| crystal | symmetry | case | theory | substitution energy [eV] |
|---|---|---|---|---|
| La5OSi3 | No. 193 | fluorine-for-oxygen substitution, 1/4 substitution | SevenNet-l3i5 (machine-learned potential) | 0.08 |